Computed values

formula	symmetry	theory	result
Ag₂SiSe₃	Cmc2₁	PBEsol	volume 24 Å³ per atom
SrZn₄Si₃	P4/mmm	PBEsol	calculated band gap 0.0 eV
NbCuZn	P-6m2	r²SCAN	formation energy 0.0 eV per atom
NbTa₂W₃	P3̄m1	SCAN+rVV10	density of states within about 0.2 eV of the Fermi level 0.689 states/eV per atom